Task: estimate the DFT (PBEsol) result for Ga2AlSbTe3 (space group Cm).
Answer: lowest optical phonon at the zone centre (negative if imaginary) 25.40 cm⁻¹

Q: What does MACE-MPA-0 (machine-learned potential) give for MgIrAgAl (space group No. 216)?
A: The lowest optical phonon at the zone centre (negative if imaginary) is 108.7 cm⁻¹.

Q: What does r²SCAN+D3(BJ) give for ordered In0.75Ga0.25Se0.5S0.5 (space group No. 160) (biaxial ε∥ = -1%, (0001) plane)?
A: The lowest optical phonon at the zone centre (negative if imaginary) is 18.80 cm⁻¹.

Q: What does DFT (r2SCAN) give for ordered In0.5Al0.5P0.75Sb0.25 (space group No. 25)?
A: The lowest optical phonon at the zone centre (negative if imaginary) is 50.20 cm⁻¹, the mean lattice thermal conductivity at 300 K is 18.11 W/(m K) and the mean lattice thermal conductivity at 300 K with a single isotope of each element is 18.21 W/(m K).

Task: estimate the DFT (r2SCAN) result for Cs2BaZn2Se3S (space group No. 8).
Answer: lowest optical phonon at the zone centre (negative if imaginary) 39.51 cm⁻¹

Task: estimate the PET-OMat-S (machine-learned potential) result for MgPd2Ga (space group No. 123).
Answer: lowest optical phonon at the zone centre (negative if imaginary) 105.5 cm⁻¹

Task: estimate the PET-OMAD-S (machine-learned potential) result for Ca2Pd3Sn2 (space group No. 160).
Answer: lowest optical phonon at the zone centre (negative if imaginary) 68.06 cm⁻¹

Task: estimate the DFT (r2SCAN) result for Li2Ga (space group No. 63) (uniaxially strained by +1% along [010]).
Answer: lowest optical phonon at the zone centre (negative if imaginary) 74.28 cm⁻¹

Q: What does PET-OMAD-S (machine-learned potential) give for LaAuGa6 (space group No. 123) (external pressure of 5 GPa)?
A: The lowest optical phonon at the zone centre (negative if imaginary) is 24.84 cm⁻¹.

Task: estimate the DFT (r2SCAN) result for Y2WN4 (space group No. 70).
Answer: lowest optical phonon at the zone centre (negative if imaginary) 85.85 cm⁻¹, mean electronic relative permittivity 6.257 and long-wavelength refractive index (mean over directions) 2.501

Task: estimate the DFT (PBEsol) result for Sn6SiC (space group P3m1).
Answer: lowest optical phonon at the zone centre (negative if imaginary) 22.68 cm⁻¹

Q: What does DFT (PBEsol) give for Cu3Al3SeS5 (space group No. 157)?
A: The lowest optical phonon at the zone centre (negative if imaginary) is 54.56 cm⁻¹.

Q: What does HSEsol give for Ba3Zn3SbAs2H3 (space group No. 146)?
A: The lowest optical phonon at the zone centre (negative if imaginary) is 75.37 cm⁻¹.

Q: What does DFT (PBEsol) give for LiScSn2O6 (space group No. 146) (uniaxial strain ∥ [0001]: +2.4%, transverse dimensions constant)?
A: The lowest optical phonon at the zone centre (negative if imaginary) is 150.4 cm⁻¹.

Q: What does MACE-MPA-0 (machine-learned potential) give for In3SbSe2 (space group No. 139) (uniaxial strain ∥ [110]: +2.4%, transverse dimensions constant)?
A: The lowest optical phonon at the zone centre (negative if imaginary) is -36.31 cm⁻¹.

Q: What does r²SCAN+D3(BJ) give for Sc2ZnSnO6 (space group No. 146)?
A: The lowest optical phonon at the zone centre (negative if imaginary) is 120.1 cm⁻¹, the mean electronic relative permittivity is 4.285, the long-wavelength refractive index (mean over directions) is 2.070 and the birefringence (extraordinary less ordinary index) is -0.054.

Task: estimate the rev-vdW-DF2 result for zirconium monotelluride (ZrTe) (space group No. 187).
Answer: lowest optical phonon at the zone centre (negative if imaginary) 202.7 cm⁻¹

Q: What does r²SCAN+D3(BJ) give for Ag2HfI6 (space group No. 148) (at the lattice parameters of Na2HfI6)?
A: The lowest optical phonon at the zone centre (negative if imaginary) is 14.29 cm⁻¹.

Task: estimate the MACE-MPA-0 (machine-learned potential) result for Ca2OS (space group No. 166).
Answer: lowest optical phonon at the zone centre (negative if imaginary) 152.7 cm⁻¹

Task: estimate the DFT (r2SCAN) result for ZnHfO3 (space group No. 161) (uniaxial strain ∥ [1-100]: +1.5%, transverse dimensions constant).
Answer: lowest optical phonon at the zone centre (negative if imaginary) 69.24 cm⁻¹, mean electronic relative permittivity 4.398 and long-wavelength refractive index (mean over directions) 2.097

Task: estimate the DFT (PBEsol) result for LiAgAl2Se4 (space group No. 121).
Answer: lowest optical phonon at the zone centre (negative if imaginary) 53.74 cm⁻¹, mean electronic relative permittivity 6.083, long-wavelength refractive index (mean over directions) 2.466 and birefringence (extraordinary less ordinary index) 0.016

Task: estimate the DFT (r2SCAN) result for ordered Cd0.6Mg0.4Se0.2Te0.8 (space group No. 119).
Answer: lowest optical phonon at the zone centre (negative if imaginary) 31.04 cm⁻¹, mean electronic relative permittivity 6.272 and long-wavelength refractive index (mean over directions) 2.504

Task: estimate the DFT (PBEsol) result for TaP (space group I41md) (+1.6% biaxial strain in the (001) plane).
Answer: lowest optical phonon at the zone centre (negative if imaginary) 140.6 cm⁻¹

Q: What does PET-OMat-S (machine-learned potential) give for V2MoCr (space group No. 216) (biaxial ε∥ = -1.5%, (001) plane)?
A: The lowest optical phonon at the zone centre (negative if imaginary) is 227.7 cm⁻¹.